Crystal; System; Theory; Remark; Result
the reaction RhO(acac)* → RhO* + acac* on Rh(100); acac: acetylacetonate; harmonic transition-state theory on optB88-vdW//rev-vdW-DF2; the same calculation in rev-vdW-DF2 missed its lab check on barriers; "log10 of the forward rate constant in s⁻¹ (200 °C) 5.0; log10 of the forward rate constant in s⁻¹ (300 °C) 6.4; log10 of the forward rate constant in s⁻¹ (400 °C) 7.3; log10 of the backward rate constant in s⁻¹ (300 °C, per site at unit coverages) 9.0"
reaction Ir(C2H4)2(Cp)* → Ir(cyclo[CCHCHCHCH])(C2H4)2* + H* on Ir(111) precovered with 1.9 (Cp) per nm²; A = 1.61 nm²; harmonic transition-state theory on r2SCAN+rVV10//rev-vdW-DF2; "the same calculation in rev-vdW-DF2 missed its lab check on clean surfaces' barriers; the layer has a lower arrangement that the search missed; the barrier may be too high, as the path starts above the reactants' lowest state; may be too fast, as any rise to the separated fragments isn't counted"; "log10 of the forward rate constant in s⁻¹ (200 °C) 9.8; log10 of the forward rate constant in s⁻¹ (300 °C) 10.2; log10 of the forward rate constant in s⁻¹ (400 °C) 10.6"